{"compound": "Ca2Pd6As3", "space_group": "P-62m", "method": "DFT-PBEsol", "volume [Å³/atom]": 18.0}
{"compound": "MgCuIn4", "space_group": "I4/mcm", "method": "DFT-PBEsol", "density of states within about 0.4 eV of the Fermi level [states/eV per atom]": 0.301}
{"compound": "Li3TaSSe3", "space_group": "R3m", "system": "Cl incorporated on the Se sublattice, sublattice concentration 1/12", "method": "MACE-MPA-0+D3(BJ) (machine-learned potential)", "substitution energy [eV]": -0.75}
{"compound": "BaSr3Po4", "space_group": "Pm-3m", "method": "WC", "remark": "doubtful: it includes the strain energy of another functional's geometry", "energy of mixing from BaPo and SrPo in the Fm-3m structure [meV/atom]": 13.70}
{"compound": "Y4Au3Zn", "space_group": "P4/mmm", "system": "neutral antisite Au on the Zn sublattice, 32-atom host supercell, chemical potentials taken from the elemental phases", "method": "PET-MAD-S 1.6 (machine-learned potential)", "formation energy [eV]": -1.04}
{"compound": "CaPbTeS", "space_group": "P4/mmm", "method": "DFT-HSE06", "volume [Å³/atom]": 29.6}
{"compound": "TiFe2Al", "space_group": "P4/mmm", "system": "neutral Fe vacancy, 32 atoms/cell", "method": "r2SCAN+rVV10", "remark": "doubtful: the cells may be in different spin or electronic states, so their differences needn't come from the stated change", "density of states within about 0.4 eV of the Fermi level [states/eV per atom]": 0.590, "spin polarisation near the Fermi level [%]": -39.00, "net spin moment of the cell [μB]": 10.47, "largest spin moment on one atom [μB]": 2.085}
{"compound": "SnSi5C4Ge2", "space_group": "Pm", "system": "neutral Si vacancy (site 2 of 5), 24-atom host supercell, chemical potentials taken from the elemental phases", "method": "DFT (LDA)", "remark": "doubtful: it includes the strain energy of another functional's geometry", "formation energy [eV]": 0.52}
{"compound": "NdP5", "space_group": "P21/m", "method": "DFT-PBEsol", "remark": "doubtful: this method may have relaxed the cell to another structure than the given one", "lattice constant a [Å]": 4.522, "lattice constant c [Å]": 5.511, "density [g/cm³]": 4.442, "mean distance to the nearest neighbour [Å]": 2.307, "β of the conventional cell [°]": 109.6}
{"compound": "(100)-oriented Cs2UO4 surface", "space_group": "I4/mmm", "system": "film thickness 6.6 Å", "method": "DFT-r2SCAN", "electron affinity [eV]": 2.49}
{"compound": "Cd4ZnTe5", "space_group": "I-4", "system": "(100) surface, 5.1 Å film", "method": "DFT (LDA)", "electron affinity [eV]": 3.86}
{"compound": "(010)-oriented CsMgTlTe2 surface", "space_group": "C2/m", "system": "film thickness 9.4 Å", "method": "AM05", "electron affinity [eV]": 2.00}
{"compound": "(110)-oriented BiO2 surface", "space_group": "C2/c", "system": "film thickness 10.7 Å", "method": "DFT-r2SCAN", "surface energy [J/m2]": 1.03}
{"compound": "In3Ga2AlN6", "space_group": "R3", "system": "O incorporated on the N sublattice (site 1 of 4), doped with 16.7% oxygen", "method": "DFT-HSE06", "calculated widest gap near the Fermi level [eV]": 1.304, "calculated gap between filled and empty levels [eV]": 0.000}
{"compound": "orthorhombic CoSe2", "space_group": "Pnnm", "system": "Ni incorporated on the Co sublattice, sublattice concentration 1/8", "method": "DFT-HSE06", "density of states within about 0.4 eV of the Fermi level [states/eV per atom]": 0.566}
{"compound": "SnB2O3F2", "space_group": "P31m", "method": "r2SCAN+rVV10", "calculated smallest direct gap [eV]": 5.196}
{"compound": "HgZn2SSe2", "space_group": "Cm", "system": "(010) surface, 8.0 Å film", "method": "WC", "electron affinity [eV]": 4.02}
{"compound": "Pt2PdGe4", "space_group": "R-3m", "method": "GAM", "remark": "doubtful: it includes the strain energy of another functional's geometry", "formation energy [eV/atom]": -0.21}
{"compound": "Sc4AsSb3", "space_group": "Cmmm", "system": "Ge incorporated on the As sublattice, sublattice concentration 1/4", "method": "HSE12", "density of states within about 0.4 eV of the Fermi level [states/eV per atom]": 0.111}
{"compound": "LaIrCoSi2", "space_group": "I-4m2", "system": "Mn incorporated on the Co sublattice, sublattice concentration 1/5", "method": "PET-OMat-S (machine-learned potential)", "substitution energy [eV]": 0.24}
{"compound": "AgCuCdGeSe4", "space_group": "I-4", "system": "Au incorporated on the Cd sublattice, sublattice concentration 1/4", "method": "DFT-r2SCAN", "calculated gap between filled and empty levels [eV]": 0.000}
{"compound": "Fe2P2O7", "system": "slab model of the (010) surface, approximately 12 Å thick", "method": "DFT-HSE06", "largest spin moment on one atom [μB]": 3.590}
{"compound": "NiAgIn4", "space_group": "P4/mmm", "system": "neutral Ag vacancy, 24-atom cell", "method": "DFT-r2SCAN", "density of states within about 0.4 eV of the Fermi level [states/eV per atom]": 0.427}
{"compound": "TiTe2", "space_group": "P63mc", "system": "As incorporated on the Te sublattice (site 1 of 2), sublattice concentration 1/16", "method": "r2SCAN+D3(BJ)-ATM", "substitution energy [eV]": 0.75}